First-principles data

DFT-r2SCAN run on low-density non-crystalline InGaZnO4 (mass density 5.53 g/cm³), Zn atom (bonded to 4 O; 2.87 Å from the defect) at interstitial H (charge +1; as a hydroxyl; nearest metals Ga at 2.4 Å, In at 2.7 Å, Ga at 2.8 Å, Zn at 2.9 Å and In at 3.5 Å) (remark: not checked against measurements; a learned potential made the glass; without the cell's charged background, about 0.2 eV higher per unit of positive charge; with the core hole its sign may differ) finished: initial-state Zn 1s binding energy relative to the average for zinc in the defect-free film = 0.07 eV, Zn 1s binding energy shift in the initial-state approximation, relative to the same atom without the defect = -0.06 eV
ωB97X-D3(BJ) run on gas-phase reaction MoO2Br2 + SiH(OSiH3)3 → MoH(O)2Br + SiBr(OSiH3)3, second reactant: a molecular model of a hydride; surface modeled: silica finished: distance between the newly bonded Mo and H atoms in the first product = 1.70 Å, Mayer's bond order for the new molybdenum-hydrogen bond in the first-listed product = 0.93, Hirshfeld partial charge on the Mo atom of the first product = 0.83 e, Si–Br internuclear separation for the new bond in the second-listed product = 2.22 Å, Mayer bond order between the newly bonded Si and Br atoms in the second product = 1.08, partial atomic charge (Hirshfeld) of the reaction-center Si in product 2 = 0.55 e
r2SCAN+rVV10 run on monoclinic (P21/c) ZrO2 with La on 6.25% of the cation sites and Nb on 6.25% of the cation sites, clamped to the polar phase's (001) plane at +2% biaxial strain, in its own lowest orientation, one quasi-random Zr28La2Nb2O64 cell finished: cell volume divided by the number of cation sites = 35.90 Å^3, average in-plane normal stress, (σ_1 + σ_2)/2, tension positive = 0.2 GPa
DFT-PBEsol run on Mg+Zr co-substituted rocksalt AlN (cation-site fractions: 8.33% Mg, 8.33% Zr), fully relaxed Al40Mg4Zr4N48 supercell, one special quasi-random structure (remark: not checked against measurements) finished: unit-cell edge length a = 4.132 Å
r2SCAN-D4//ωB97X-D3(BJ) run on gaseous Mo(EtCp)H2, name: (ethylcyclopentadienyl)dihydridomolybdenum finished: doublet–quartet electronic energy gap (E_D − E_Q) = 0.22 eV
B2GP-PLYP-D3(BJ)//ωB97X-D3(BJ) run on the gas-phase dissociation AcOMe → CH3OCO + CH3, parent molecule: methyl acetate (remark: not checked against measurements) finished: energy required to break the bond at T = 0 K = 3.93 eV
transition-state theory on rev-vdW-DF2//r2SCAN+rVV10 (no better than guessing on published processes) run on bare TiN(100) versus amorphous SiO2 with 4.1 OH per nm², initial uptake of tricarbonyl(trimethylenemethane)ruthenium after the inhibitor HCOOH (100 Pa; a layer with a one-molecule gap in each cell wherever it stays), precursor at 10 Pa (remark: this method missed its lab check on sticking probabilities; first steps on ideal surfaces, not a film's selectivity; one patch of a glass that a learned potential made; the limits are for a further step that takes 1 s or no time; the reference surface relaxed to a lower form; the slab has a lower form; this approach missed its lab check on selectivity; uptake on SiO2 is rough; uptake on TiN(100) may be too low) finished: lower bound on log₁₀(r_TiN(100)/r_SiO2) at 150 °C = -4.6, lower bound on log₁₀(r_TiN(100)/r_SiO2) at 250 °C = -3.9, lower bound on log₁₀(r_TiN(100)/r_SiO2) at 350 °C = -3.3, upper limit of the common logarithm of the ratio of the uptake rate on the (100) surface of TiN to that on SiO2 at 150 °C = 5.8, upper limit of the common logarithm of the ratio of the uptake rate on the (100) surface of TiN to that on SiO2 at 250 °C = 5.3, upper limit of the common logarithm of the ratio of the uptake rate on the (100) surface of TiN to that on SiO2 at 350 °C = 4.4
DFT-r2SCAN run on a-HfO2/a-InGaZnO4 interface with a nearby oxygen vacancy, 0.7 Å deep in a-HfO2 from interface 2, bonded to 2 Hf and 1 Zn, for E_F at the valence band edge of a-InGaZnO4 and O2 molecules as the reservoir (remark: one site in one model; a lower structure may be missing; not checked against measurements) finished: formation energy, charge state +2 = -0.44 eV
DD-PBE0 on HSE06 geometries run on cubic yttrium oxide (space group Ia-3), N_O defect, charge +3, spin 1, about C1 symmetry, nucleus: Y with 6 O at 2.13 to 2.63 Å, 3.39 Å from the atom with the most spin (remark: this charge is never the stable one; the isotropic part lacks core polarization) finished: isotropic hyperfine constant a of yttrium-89 = -2.23 MHz, anisotropic ⁸⁹Y hyperfine parameter b (A∥ = a + 2b) = -0.53 MHz
ωB97M-V/SMD//B3LYP-D4 run on aqueous cleavage of the Si-N bond of Si(OPO(OH)2)(OH)2-NHSiH3 (a cluster model of nitride in phosphoric acid) by HF2⁻, 1 M etchant, 3 more waters treated explicitly, associative channel, distinct from the lowest-lying path found (remark: this method missed its lab check; ωB97M-V's Si-N barriers are far below those from measured etch rates) finished: activation free energy at 25 °C (largest rise from the reactants or any earlier minimum) = 30.7 kJ mol⁻¹
CCSD(T)//ωB97X-D3(BJ) run on reaction C2F5Br(g) + e⁻ → C2F5⁺(g) + Br(g) + 2e⁻, parent molecule: bromopentafluoroethane finished: 0 K thermochemical limit for the reaction = 12.17 eV
r2SCAN+rVV10 run on surface-fluorinated wurtzite ZnO(10-10), θ(F) = 11.9 nm⁻², ligand transfer F* + Al(C2H5)3 → C2H5* + AlF(C2H5)2, which hands C2H5 to a top Zn atom (originally bonded to 4 F and 1 O), in-plane supercell area: 1.34 nm2 (remark: this method missed its lab check on barriers; a higher saddle may lie on the way; a lower path may exist; its electronic state is in doubt; the surface is metastable, as it has a lower form) finished: reverse activation energy from the adsorbed products = 1.10 eV, overall activation barrier including product desorption (maximum energy increase from any state to a subsequent one) = 1.82 eV
rev-vdW-DF2 run on Ge substituting for one Ni atom 1.7 Å beneath the (100) surface of ferromagnetic Ni finished: Ge height above the topmost atoms of the clean surface = -1.66 Å, deviation of the germanium atom from the regular lattice position = 0.03 Å, nearest Ge–Ni separation = 2.45 Å, net Bader charge of Ge = 0.30 e, change in the slab's magnetic moment = -2.8 μB, max. host atom displacement = 0.06 Å
LAK on r2SCAN geometries run on amorphous oxide with a metal composition of In:Ga:Zn = 1:2:1, In atom (bonded to 5 O at 2.06 to 2.44 Å), undefected host, quenched structure no. 1 (remark: such values missed their lab check, which had only other elements; a learned potential made the glass) finished: nuclear quadrupole interaction constant C_Q(¹¹⁵In) = -300 MHz
r2SCAN+rVV10 run on amorphous TiO2 with 4.1 OH per 100 Å² of surface, reaction HfCp2Cl2 → Hf(C5H5)2Cl* + Cl* (HfCp2Cl2 = dichlorobis(cyclopentadienyl)hafnium), 1.46 nm² periodic slab model (remark: one patch of a glass that a learned potential made) finished: d_TS(Hf–O) of the bond formed in the reaction = 2.10 Å, d_TS(Cl–Ti) of the bond formed in the reaction = 2.40 Å, Hf–Cl separation at the saddle point for the bond that breaks = 3.40 Å, lower limit of the transition-state imaginary frequency = 27 cm^-1
r2SCAN-D4//ωB97X-D3(BJ) run on the gas-phase reaction MoH2Cp2 + cyclo[OSiH2OSiH2OSiH2] → MoH(OSiH2OSiH2OSiH3)Cp2, second reactant: a molecular model of a siloxane ring of three Si; surface modeled: silica (remark: not checked against measurements) finished: enthalpy change of the reaction at 298 K = 73.1 kJ mol⁻¹